formula & space group & case & method & result \\
\hline
ZrTi4Sn3O16 & Pc, no. 7 & - & r2SCAN meta-GGA & shear modulus G 83 GPa; Young's modulus 217 GPa \\
Ba2Mg4Bi3Sb & P3m1 & (01-13) surface & r2SCAN meta-GGA & surface formation energy 0.47 J m⁻² \\